DFT results

At the optB88-vdW//rev-vdW-DF2 level, the reaction TiCpCl3* + H* → TiCl3* + CpH* on Si/Ti-terminated Ti5Si3(0001) (remark: this method puts whole depositions too far uphill; the program warned about an electronic state) shows a reaction energy at infinite separation of the adsorbed species of -0.27 eV.